## interstitial molecular O2 in amorphous indium gallium oxide (In:Ga = 1:1), site beside a cavity, triplet O2 when q = 0, no metal–O bond at either end
r²SCAN results
remark: a learned potential made the glass; not checked against measurements, and a related check on crystals missed; one site in one model
effective correlation energy U: 0.15 eV

## interstitial C near the interfaces of SiO2 on 4H-SiC(0001) and (000-1), 6.1 Å into the 4H-SiC from interface 2, the C face, (000-1), of 4H-SiC against SiO2, bonded to 1 C + 2 Si at charge +2, bonded to 4 Si at charge -2
HSE06 results
remark: one site in one model; a lower state of another sort isn't counted; this method missed its lab check
effective correlation energy U (charge +1): 0.71 eV

## near-interface N vacancy in SiO2/Si3N4, z = 3.1 Å into a-Si3N4 (z = 0 at interface 1), bonding neighbors: 3 Si
HSE06 results
remark: one site in one model; a nearby site is lower; a lower state of another sort isn't counted; not converged with the cell's size; this method missed its lab check
effective correlation energy U (charge -2): -1.29 eV
effective correlation energy U (charge -3): 1.36 eV

## oxygen interstitial defect in amorphous In-Ga-Zn oxide of metal composition In:Ga:Zn = 1:3:6, at a site where it rests at charge 0 as a peroxide ion, with O bonded to Ga at 1.94 Å, Ga at 1.97 Å, Zn at 2.35 Å, and O bonded to Zn at 2.06 Å, Zn at 2.32 Å, Zn at 2.49 Å
r²SCAN results
remark: a learned potential made the glass; not checked against measurements, and a related check on crystals missed; a single hole may be bound too weakly; one site in one model; a lower form of another sort isn't counted; the holes would rather be in the valence band
effective correlation energy U: -0.40 eV

## O_i in a-In-Ga-O (In:Ga = 1:2), at a site where it rests at charge 0 as a peroxide ion, with O bonded to Ga at 1.95 Å, In at 2.31 Å, In at 2.54 Å, and O bonded to In at 2.19 Å, In at 2.22 Å, In at 2.49 Å
DD-PBE0 results
remark: a learned potential made the glass; not checked against measurements, and a related check on crystals missed; a single hole may be bound too weakly; one site in one model
effective correlation energy U: 0.07 eV

## one N atom replacing one O atom in a-InGaZnO4 at a reduced density of 5.24 g/cm³, mean over 3 sites with 1 In + 1 Ga + 1 Zn around the replaced O
HSE06 results
remark: a learned potential made the glass; not checked against measurements, and a related check on crystals missed; a single hole may be bound too weakly
effective correlation energy U: 0.79 eV

## As_2O≡Ga• centre near the interface of Al2O3 on Ga-terminated GaAs(001), within GaAs at 0.5 Å from interface 2, formed by Al2O3 and the lower GaAs(001) surface ending in a cation plane
TASK results
remark: one site in one model; the same calculation in HSE06 failed its lab check on Si and SiC
effective correlation energy U (charge 0): 0.43 eV

## interstitial O near the interface of amorphous Al2O3 on amorphous InGaZn4O7, 0.6 Å into the amorphous InGaZn4O7 from interface 2, bonded to 1 In + 1 O + 1 Zn at charge 0, bonded to 1 Al + 2 In + 1 Zn at charge -2
HISS results
remark: one site in one model; not converged with the cell's size; the same calculation in HSE06 missed its lab check
effective correlation energy U (charge -1): -0.57 eV